{"compound": "MoO₂", "space_group": "Fm3̄m, cubic", "system": "phosphorus substituting for oxygen, substitution level 1/32", "method": "HSE06", "remark": "doubtful: the result may have an error that comes from the set-up or the analysis", "maximum site-projected spin moment [μ_B]": 1.403}
{"compound": "NaFeO₆I (112̄0)", "space_group": "P312, trigonal", "system": "10.0 Å thick film", "method": "PBEsol", "maximum site-projected spin moment [μ_B]": 2.793}
{"compound": "S₄O₁₅I₂", "space_group": "P1, triclinic", "system": "selenium substituting for iodine (site 1 of 2), 25% Se-doped", "method": "r²SCAN+D3(BJ)", "remark": "doubtful: two programs disagree under rVV10", "maximum site-projected spin moment [μ_B]": 0.264}
{"compound": "CuC₄N₂H₄Cl₂", "space_group": "C2/m, monoclinic", "method": "BEEF-vdW", "maximum site-projected spin moment [μ_B]": 0.524}